Simulation summary

Formula  Space group  Method  Remark  Result
La₂InGe  Amm2, no. 38  r²SCAN  -  unit cell dimension a 4.321 Å; cell parameter along the b axis 4.722 Å; c 11.77 Å; D_calc 6.435 g cm⁻³; average nearest-neighbor distance ⟨dNN⟩ 3.040 Å
CaMnF₆  R3̄, no. 148  r²SCAN  doubtful: two programs disagree under PBEsol  V/N 13.8 Å^3/atom